compound; space group; functional; result
TaAg3Te4; P-43m; r²SCAN+rVV10; "mean Bader basin volume (Ag) 23.6 Å³; mean Bader basin volume (Ta) 17.6 Å³; mean Bader basin volume (Te) 42.0 Å³"
Al4AgCa; C2/m; r²SCAN; "mean Bader basin volume (Ca) 14.9 Å³; mean Bader basin volume (Ag) 29.7 Å³; mean Bader basin volume (Al) 18.9 Å³"
Ru2PdO6; P321; r²SCAN; "mean Bader basin volume (Pd) 11.1 Å³; mean Bader basin volume (Ru) 10.4 Å³; mean Bader basin volume (O) 10.2 Å³"
RhPbRb2Cl8; P-1; r²SCAN+rVV10; "mean Bader basin volume (Rb) 27.4 Å³; mean Bader basin volume (Pb) 22.1 Å³; mean Bader basin volume (Rh) 13.1 Å³; mean Bader basin volume (Cl) 31.1 Å³"
CaMg6In4; P-6m2; r²SCAN; "mean Bader basin volume (Ca) 18.6 Å³; mean Bader basin volume (Mg) 9.0 Å³; mean Bader basin volume (In) 50.4 Å³"
BaAuZnGa2; I-4m2; r²SCAN; "mean Bader basin volume (Ba) 25.9 Å³; mean Bader basin volume (Au) 26.5 Å³; mean Bader basin volume (Zn) 18.8 Å³; mean Bader basin volume (Ga) 20.6 Å³"
Ga2YLa2; C2/m; r²SCAN; "mean Bader basin volume (La) 28.2 Å³; mean Bader basin volume (Y) 20.0 Å³; mean Bader basin volume (Ga) 33.2 Å³"
Sc6As2TeS3; C2/m; r²SCAN; "mean Bader basin volume (Sc) 11.2 Å³; mean Bader basin volume (As) 29.7 Å³; mean Bader basin volume (Te) 33.7 Å³; mean Bader basin volume (S) 26.1 Å³"
GaCo6Mn5; Cmmm; r²SCAN; "mean Bader basin volume (Mn) 10.4 Å³; mean Bader basin volume (Co) 12.2 Å³; mean Bader basin volume (Ga) 11.8 Å³"
CaAc2TlN; P4/mmm; r²SCAN+rVV10; "mean Bader basin volume (Ca) 15.6 Å³; mean Bader basin volume (Ac) 28.7 Å³; mean Bader basin volume (Tl) 50.1 Å³; mean Bader basin volume (N) 17.9 Å³"
RbPdCr2O8; P-3; r²SCAN; "mean Bader basin volume (Rb) 25.4 Å³; mean Bader basin volume (Pd) 11.8 Å³; mean Bader basin volume (Cr) 7.4 Å³; mean Bader basin volume (O) 16.0 Å³"
Y2CrO6; C2/c; r²SCAN; "mean Bader basin volume (Y) 12.5 Å³; mean Bader basin volume (Cr) 6.7 Å³; mean Bader basin volume (O) 13.1 Å³"
RuCa2P4; P2_1/c; r²SCAN; "mean Bader basin volume (Ca) 13.7 Å³; mean Bader basin volume (Ru) 16.3 Å³; mean Bader basin volume (P) 22.9 Å³"
Be2LaRbF8; R-3; r²SCAN; "mean Bader basin volume (Rb) 24.4 Å³; mean Bader basin volume (La) 19.1 Å³; mean Bader basin volume (Be) 1.3 Å³; mean Bader basin volume (F) 15.9 Å³"
Mn3FeRh4; Pmmm; r²SCAN; "mean Bader basin volume (Mn) 10.4 Å³; mean Bader basin volume (Fe) 10.5 Å³; mean Bader basin volume (Rh) 17.4 Å³"
Zn2Hf2Sc; Cmcm; r²SCAN; "mean Bader basin volume (Sc) 12.4 Å³; mean Bader basin volume (Hf) 20.1 Å³; mean Bader basin volume (Zn) 21.0 Å³"
Ba2Pd3ZnSb4; P-4m2; r²SCAN+rVV10; "mean Bader basin volume (Ba) 26.0 Å³; mean Bader basin volume (Pd) 22.3 Å³; mean Bader basin volume (Zn) 17.1 Å³; mean Bader basin volume (Sb) 27.0 Å³"
RhNiCa2O6; C2/m; r²SCAN+U; "mean Bader basin volume (Ca) 11.5 Å³; mean Bader basin volume (Ni) 8.1 Å³; mean Bader basin volume (Rh) 9.5 Å³; mean Bader basin volume (O) 12.0 Å³"
Au2La8Si; C2/m; r²SCAN; "mean Bader basin volume (La) 29.0 Å³; mean Bader basin volume (Au) 36.5 Å³; mean Bader basin volume (Si) 35.6 Å³"
Sr2LaRh; R3m; r²SCAN; "mean Bader basin volume (Sr) 43.5 Å³; mean Bader basin volume (La) 36.5 Å³; mean Bader basin volume (Rh) 37.9 Å³"
Ti6Fe5Ru; Immm; r²SCAN; "mean Bader basin volume (Ti) 9.4 Å³; mean Bader basin volume (Fe) 16.0 Å³; mean Bader basin volume (Ru) 19.9 Å³"
Mg(SCN)2·4H2O; P2_1/c; r²SCAN+rVV10; "mean Bader basin volume (N) 20.3 Å³; mean Bader basin volume (H) 2.2 Å³; mean Bader basin volume (Mg) 4.6 Å³; mean Bader basin volume (C) 11.7 Å³; mean Bader basin volume (O) 18.6 Å³; mean Bader basin volume (S) 31.0 Å³"
C15H11BrF3NO2S; P2_1; r²SCAN+rVV10; "mean Bader basin volume (C) 9.3 Å³; mean Bader basin volume (H) 6.5 Å³; mean Bader basin volume (O) 13.3 Å³; mean Bader basin volume (N) 10.4 Å³; mean Bader basin volume (S) 23.9 Å³; mean Bader basin volume (Br) 37.8 Å³"
AgRh3Mg4; R-3m; r²SCAN; "mean Bader basin volume (Mg) 5.3 Å³; mean Bader basin volume (Rh) 25.9 Å³; mean Bader basin volume (Ag) 23.5 Å³"